[PBEsol] SiO2(101) (α-cristobalite, 4.9 single silanols/nm²), band of the bend of OH bonded to Hf and Si (one mode per cell) at the reacting site after the step Hf-O-H* + TiCl4 → Hf-O-TiCl3* + HCl (earlier: HfCl4 binds at O-H and loses Cl as HCl, then H2O replaces the grafted group's Cl with OH, releasing HCl (three times)), 1.6 nm² supercell (remark: not checked against measurements; the product may have lower forms; rough, from few k-points): infrared intensity (per cell, summed over both in-plane directions) = 120 km/mol